With r2SCAN+SOC, we obtain for the (100) surface of tetragonal Pd<sub>4</sub>La<sub>2</sub>P<sub>3</sub> (I-4m2) (d<sub>slab</sub> = 6.2 Å) (remark: doubtful: it includes the strain energy of another functional's geometry) a surface energy of 1.40 J/m².

Calculations on a neutral oxygen vacancy (VO) in cubic RuZrBa<sub>2</sub>O<sub>6</sub> (Fm-3m) (calculated in a cell of 30 atoms) with HSE06 yield a density of states within about 0.4 eV of the Fermi level of 0.077 states/eV per atom, a spin polarisation near the Fermi level of -100 %, a net spin moment of the cell of 6 μB and a largest spin moment on one atom of 1.687 μB.

Calculations on the (001) surface of orthorhombic TlO<sub>4</sub>Br (Pnma) (d<sub>slab</sub> = 3.8 Å) with PBEsol yield a theoretical band gap of 3.26 eV.

Calculations on cobalt at the platinum position (CoPt) in tetragonal Ni<sub>4</sub>PtFe<sub>3</sub> (I4/mmm) (1 of 4 replaced) with PBEsol yield a substitution energy of 0.22 eV.